DFT results

formula; space group; theory; compression modulus [GPa]; observed
Sr₂AgAuBi₂; P6̄m2; PBE; 37; -
YGaPb; P6̄2m; PBEsol; 61; -
Ti₃CN₂; P3̄m1; SevenNet-0 (machine-learned potential); 293; -
Mg4Cd3O7; C2/m; SevenNet-l3i5 (machine-learned potential); 139; -
InGa₂AlO₆; R3; PBEsol; 203; -
Zn₅S₄Se; Cm; Stillinger-Weber (force field); 82; -
CdZn₅S₄TeSe; Cm; MACE-MPA-0+D3(BJ) (machine-learned potential); 66; -
MgBi2O6; P42/mnm; r2SCAN; 141; -
ThPt₃; P6₃/mmc; PBEsol; 199; -
Fe₂SeTe; P6̄m2; PET-OMat-S (machine-learned potential); 60; -
Al₆CoNi₂; P3̄1m; PET-OMat-S (machine-learned potential); 115; -
cubic perovskite SrSnO₃; -; revPBE; 128; -
Fe₄Ni; C2/m; PET-OMat-S (machine-learned potential); 156; Fe0.8Ni0.2 (alloy, ε (hcp), P63/mmc): bulk modulus 171.8 GPa (high-pressure phase, extrapolated to zero pressure, diamond-anvil XRD)
PbCdSSe; R3m; PET-OMAD-S (machine-learned potential); 63; -
MnFe₂Co₂; C2/m; PET-OMat-S (machine-learned potential); 137; -
SnGe₂SiO₈; P1̄; rigid-ion Morse (force field); 270; -
In₄GaSb₃As₂; Cm; PET-OMat-S (machine-learned potential); 42; -
Ge2CO2; I-4m2; MACE-MPA-0+D3(BJ) (machine-learned potential); 99; -
InGa₅Se₆; Cm; PET-OMat-S+D3(BJ) (machine-learned potential); 30; -
NbW₂CN₂; Cm; PET-OMAD-S (machine-learned potential); 350; -
Y₂Sc₂In₃N₇; Imm2; PET-OMat-S (machine-learned potential); 161; -
Cd₃Zn₅S₈; Pm; Stillinger-Weber (force field); 81; -
Ba3Al3SiGe2; R32; MACE-MPA-0 (machine-learned potential); 40; -
Pb₄SnSe₅; I4/mmm; PBEsol; 54; -
BaCa₅; C2/m; PBE; 15; -
Mo₂Se₃Te; Pmm2; SevenNet-l3i5+D3(BJ) (machine-learned potential); 45; -
VCrO₂Cl₂; Pmm2; LDA+U; 53; -
In₂VPO₈; Amm2; PBEsol; 84; -
MgHg₂ZnTe₄; I4̄; PBE+D3(BJ); 41; -
Zr₅C₂N₃; C2/m; PET-MAD-S 1.6 (machine-learned potential); 215; -
TaNb₆N₇; P6̄m2; PBE; 319; -
GeSi₅; C2/m; MACE-MPA-0 (machine-learned potential); 83; -